Computed values

We ran PBEsol on CoRh₃ [P6₃/mmc, no. 194] and found that its a is 5.298 Å, its lattice constant c is 4.255 Å, its ρ_calc is 11.81 g/cm3 and its average nearest-neighbor distance ⟨dNN⟩ is 2.609 Å.
When InB6N4As3 [Imm2] is calculated with PBEsol, the cell volume per atom is 10 Å³ per atom.
We ran HSE06 on MoIr3Si5 [P3m1] and found that its bulk elastic modulus is 221 GPa.
We ran r²SCAN on IrO₄Ru [Pmn2₁, no. 31] ((001) in-plane biaxial strain of +1.2%) and found that its a is 3.185 Å, its lattice parameter b is 9.100 Å, its lattice constant c is 4.415 Å, its ρ_calc is 9.274 g/cm3, its average nearest-neighbor distance ⟨dNN⟩ is 1.948 Å and its distance from oxygen to the closest atom in its first coordination shell is 1.925 Å.
We ran PBEsol on AsNbNi [P-62m, no. 189] and found that its cell volume per atom is 14 Å³ per atom.
When LaPd₂ [Fd-3m, no. 227] (with the lattice vectors of YbPd₂) is calculated with v2-sregTM, the density of states within about 0.2 eV of the Fermi energy is 0.553 states/eV per atom.
When Sb₂Zn₃ [C2/m, no. 12] ((010) in-plane biaxial strain of -2.4%) is calculated with r²SCAN, the a is 16.11 Å, the lattice parameter b is 4.502 Å, the lattice constant c is 7.440 Å, the ρ_calc is 5.958 g/cm3, the average nearest-neighbor distance ⟨dNN⟩ is 2.554 Å and the distance from antimony to the closest atom in its first coordination shell is 2.576 Å. In the lab, unstrained Sb2Zn3 (orthorhombic) shows a density of 6.33 g/cm³.
When a sheet of CoI2 is calculated with HSE06, the maximum local spin moment is 2.604 μB.
When Cl₆LiNaSn₂ [R3, no. 146] is calculated with r²SCAN (remark: without LO-TO splitting), the highest optical phonon frequency at Γ is 274 cm⁻¹.
When Pt₂S₂Se₄Sn [P3m1, no. 156] (uniaxial strain ε = -2.4% along [1-100]) is calculated with TASK (remark: doubtful: the average over energy may be far from the value at the Fermi level itself, and can even change the other way), the density of states within about 0.2 eV of the Fermi energy is 0.063 states/eV per atom.
When CuGd₂Zn₂ [C2/m, no. 12] is calculated with HISS, the theoretical energy band gap is 0.0 eV.
We ran PBEsol on Cs₂S₄U [I4/mmm, no. 139] (remark: without LO-TO splitting) and found that its highest optical phonon frequency at Γ is 354 cm⁻¹.